Computed values

1. X1-La2SiO5(10-1)/zircon-type CaCrO4(101) interface: r2SCAN+rVV10 with HSE06 band edges band offset VBM(film) − VBM(substrate) 1.29 eV, band offset CBM(film) − CBM(substrate) 3.97 eV
2. largely disordered PbRu on a-ZrO2, with 4.5 O/nm² at the interface: DFT-r2SCAN (remark: a learned potential made the glass) vacuum work function of the electrode cleaved from the insulator 4.132 eV
3. tetragonal InGaP2(100) [zincblende (110)]/rhombohedral RbTmS2(10-14) interface: r2SCAN+rVV10 separation work 0.64 J/m2, minimum interfacial distance 2.63 angstrom, potential step due to the interface dipole 1.57 eV
4. P2/c MgWO4(010) on Pnma GeSe(100): r2SCAN+rVV10 separation work 0.36 J/m2, minimum interfacial distance 2.93 angstrom, potential step due to the interface dipole -0.02 eV
5. Pt3La on amorphous ZrO2: r2SCAN with HSE06 band edges (remark: a learned potential made the glass; doubtful) p-SBH 3.677 eV
6. cubic NiAl(110) contact to orthorhombic Au2O3(110): r2SCAN+rVV10 with HSE06 band edges (remark: this method failed a lab check: a barrier's change between two metals on one substrate) n-SBH 1.00 eV, p-SBH 1.50 eV
7. CuPd(110)/Y2Si2O7(110) (thortveitite structure) interface: r2SCAN+rVV10 with HSE06 band edges n-SBH 2.92 eV
8. a-Ga0.8Sc0.2O1.5 deposited on 4H-SiC: dielectric-dependent PBE0 (remark: a learned potential made the glass) theoretical band gap of the dielectric 5.148 eV
9. crystalline RhW on a-ZrO2, with 4.5 O/nm² at the interface: DFT-r2SCAN (remark: a learned potential made the glass) vacuum work function of the electrode cleaved from the insulator 5.657 eV, unrelaxed W_sep 3.111 J/m2
10. cubic K2PdCl6(111)/rhombohedral Bi2Te3(0001) interface: r2SCAN+rVV10 separation work 0.22 J/m2, minimum interfacial distance 3.44 angstrom, potential step due to the interface dipole 0.60 eV
11. TiZn on a-Al2O3: r2SCAN with HSE06 band edges (remark: a learned potential made the glass; doubtful) p-SBH 4.578 eV
12. c-BN(001) covered by Hf2Ga: r2SCAN with HSE06 band edges (remark: this method failed its lab check) n-SBH 3.00 eV, p-SBH 2.79 eV